{"compound": "SrCd", "space_group": "Pm-3m, cubic", "system": "r2SCAN structure", "method": "DFT (r2SCAN)", "Fermi velocity averaged over the Fermi surface [×10⁵ m/s]": 7.61}
{"compound": "K3Au5Tl", "space_group": "Imma, orthorhombic", "system": "r2SCAN structure, axes a < c < b", "method": "r²SCAN + SOC", "Fermi velocity averaged over the Fermi surface [×10⁵ m/s]": 4.61}